compound & symmetry & system & theory & remark & result \\
\hline
AlSc & Pm$\bar{3}$m, No. 221 & F bound to the Sc vacancy, F neighbouring 2 Al and 3 Sc, vacancy creation included, F from HF precursor giving off H$_2$, Sc removed to its elemental phase & PBEsol on rescaled r2SCAN geometries & not checked against measurements & solution energy (without zero-point energy) 0.89 eV; solution energy (with zero-point energy from r2SCAN) 0.82 eV \\
the reaction Ru(PhEt)(chd)* → Ru(cyclo[CH2CHCHCHCHCH])(PhEt)* + H* on Ru(10-15) & - & PhEt: ethylbenzene, chd: 1,3-cyclohexadiene & r2SCAN+rVV10//rev-vdW-DF2 & the same calculation in rev-vdW-DF2 missed its lab check; a bond is so stretched that an adsorbate may be little more than its pieces & activation barrier from the adsorbed reactant 0.31 eV \\
m-HfO$_2$ & - & Co at the Hf position, charge -2, spin 3/2, about C1 symmetry, nucleus: O with 3 Hf at 2.10 to 2.19 Å and 1 Co at 2.22 Å, 2.22 Å from the atom with the most spin & r2SCAN on HSE06 geometries & in a test radical the isotropic part was over 25% off the all-electron value & isotropic ¹⁷O hyperfine coupling a -10.9 MHz; axial ¹⁷O hyperfine coupling b (A∥ = a + 2b) -2.34 MHz \\
V_O defect in amorphous InGaZnO$_4$ & - & structure 1, 168 atoms per cell & DD-PBE0 & a learned potential made the glass; not checked against measurements; the highest saddle's energy is only estimated & long-range migration barrier from the deepest site (charge +2) 1.58 eV \\
amorphous In-Ga-Zn-O (In:Ga:Zn = 2:2:1) & - & O atom (bonded to 2 In, 1 Ga and 1 Zn; 3.40 Å from the defect) at interstitial H (charge -1; as a hydroxyl; nearest metals In at 2.5 Å, Zn at 2.5 Å, In at 2.9 Å, Zn at 3.0 Å and In at 3.2 Å) & DFT (r2SCAN) & not checked against measurements; a learned potential made the glass; metals trap two of the electrons, and in HSE06 such forms are almost never as stable as charge +1; includes a lasting rearrangement of the glass; without the cell's charged background, about 0.2 eV higher per unit of positive charge; with the core hole its sign may differ & initial-state O 1s binding-energy shift (relative to its element's mean in the defect-free film) -0.29 eV; initial-state O 1s binding-energy shift (relative to the same atom without the defect) -0.03 eV \\
gaseous YCl2(SMe)⁺ & - & doublet, cation of: dichloro(methanethiolato)yttrium & ωB97X-D3(BJ) & - & Hirshfeld charge on the Y atom 1.00 e; Hirshfeld charge on each Cl atom -0.20 e; Hirshfeld charge on the methanethiolato ligand 0.40 e; Hirshfeld spin population on the Y atom 0.03; Hirshfeld spin population on each Cl atom 0.01; Hirshfeld spin population on the methanethiolato ligand 0.95 \\
zinc blende AlN with Cr on 4.17% of the cation sites & - & stress-free, one quasi-random Al46Cr2N48 cell & r2SCAN+rVV10 & - & volume per cation site 20.91 Å³; net spin moment of the cell (from a start with parallel spins) 6 μB \\
wurtzite Al0.75Sc0.25N with Ga on 16.7% of the cation sites & - & (0001) film at -3% biaxial strain, one quasi-random Al28Sc12Ga8N48 cell & DFT (LDA) & the same calculation in r2SCAN+rVV10 missed its lab check & optical permittivity perpendicular to c 5.31; optical permittivity along c 5.54 \\